DFT results

We ran r2SCAN+rVV10 on the etch step (*Ge)2GeF2 + HCl(g) → (*Ge)GeClF2 + *GeH (HCl breaking the Ge-Ge back bond; once the site has reacted with 1 F2) on Ge(111) with one F on each top Ge atom (1.25 nm² surface cell) (remark: an adsorbed atom starts beneath the surface; other bonds change too) and found that its length of the newly formed Ge-Cl bond in the product is 2.13 Å and its length of the newly formed Ge-H bond in the product is 1.50 Å.